DFT results

| compound | space group | functional | remark | E_mix (ref. CaMgC₂O₆ and CaMgSi₂O₆, both R3̄) [meV/atom] |
|---|---|---|---|---|
| CaMgSiCO6 | R3 | PBEsol | doubtful: the cell and its end members may not have kept one structure | 130.4 |